[r²SCAN+D3(BJ)] 6H-SiC (P63mc), Sn substituting for C (site 3 of 3), 1 in 24 (remark: doubtful: the cell, or its vacuum, may be too small for this result): substitution energy E_sub = 9.0 eV
[MACE-MPA-0 (machine-learned potential)] WSb2S (C2/m): average volume per atom = 25 Å³/atom
[r²SCAN+rVV10] Co3Si (Pm-3m), V_Co^0, 32-atom cell: density of states within about 0.4 eV of the Fermi energy = 0.800 states/eV per atom, spin polarization near E_F = -45.52 %, total magnetization of the cell = 33.52 μ_B, highest spin moment of any atom = 1.628 μ_B
[HSE] NaBi3O4Br2 (Amm2), S substituting for O, 1 in 12: computed largest spacing between adjacent energy levels near the Fermi level = 2.948 eV, computed electronic gap between occupied and empty levels = 2.948 eV
[LDA] NiHfAs2, (001)-oriented slab, about 13 Å thick (on the ordered crystal's own axes), with Bi for the outermost As: vacuum work function = 4.2 eV
[LDA] Y3Ni2Zn (P4/mmm): density of states within about 0.4 eV of the Fermi energy = 0.721 states/eV per atom
[HSE] SrNi4O8 (R-3m), N_Ni (site 1 of 2), 6.25% N: total magnetization of the cell = 7 μ_B
[r²SCAN] (001) Sc5Sb4Te surface (I4/m), 11.6 Å film: density of states within about 0.2 eV of the Fermi energy = 0.241 states/eV per atom
[MS-B86bl] ScRhCu4 (F-43m), Sc_Rh^0, 24-atom cell: density of states within about 0.4 eV of the Fermi energy = 0.613 states/eV per atom
[r²SCAN] TiCu2, (10-10)-oriented slab, about 7 Å thick, with Ir for the outermost Cu: vacuum work function = 5.1 eV
[HSE] InSbF6 (C2/m), Pb_In, 1 in 4: computed largest spacing between adjacent energy levels near the Fermi level = 3.508 eV, computed electronic gap between occupied and empty levels = 0.000 eV
[SG4] Nb2MoRu4Ag (P4/mmm), Cu_Ag, 1 in 4 (remark: doubtful: it includes the strain energy of another functional's geometry): substitution energy E_sub = -0.7 eV